Task: estimate the PBEsol result for Pt5Ni7 intermetallic (C2/m).
Answer: magnetization M 0.5 Bohr magnetons per atom

Task: estimate the r2SCAN result for SrScIn (P4/nmm).
Answer: lattice constant a 5.033 Å, lattice parameter c 7.666 Å, mass per unit volume 4.230 g cm⁻³, mean distance to the closest neighbouring atom 3.117 Å and minimum nearest-neighbour distance 2.969 Å